DFT results

DFT (r2SCAN) run on Cs2LiAlF6 (space group P-3m1) finished: incompressibility = 30 GPa
DFT (r2SCAN) run on tetragonal Co4NiZr5 (space group P4/mmm) finished: incompressibility = 135 GPa
DFT-PBEsol run on tetragonal C4Ti4W (space group I4/m) finished: incompressibility = 243 GPa
DFT (r2SCAN) run on tetragonal CaMgSi (space group P4/nmm) finished: incompressibility = 52 GPa
DFT-PBEsol run on tetragonal HfSbTi2 (space group P4_2/mmc) finished: incompressibility = 125 GPa
DFT (r2SCAN) run on KH2AsO4 (space group Fdd2) finished: incompressibility = 27 GPa
r2SCAN+rVV10 run on Cu2HgBr4 (space group I-42m) finished: incompressibility = 25 GPa
DFT (r2SCAN) run on hexagonal Co3Os (space group P-6m2) finished: incompressibility = 259 GPa
r2SCAN+U run on orthorhombic F3FeNa (space group Cmcm) finished: incompressibility = 68 GPa
DFT (r2SCAN) run on MgIn2N2 (space group R-3m) finished: incompressibility = 115 GPa
r2SCAN+rVV10 run on orthorhombic As4Pd4Sr3 (space group Immm) finished: incompressibility = 83 GPa
DFT (r2SCAN) run on orthorhombic AsS4Th5 (space group Immm) finished: incompressibility = 119 GPa
DFT (r2SCAN) run on trigonal Co8Sc3Sn (space group P3m1), no spin finished: incompressibility = 183 GPa
r2SCAN+U run on CaFeSi2O6 (space group C2/c) finished: incompressibility = 117 GPa; vs lab value: bulk modulus = 120 GPa (hedenbergite)
r2SCAN+rVV10 run on rhombohedral CaPbTe2 (space group R-3m) finished: incompressibility = 43 GPa
DFT (r2SCAN) run on α-LiNOSi finished: incompressibility = 112 GPa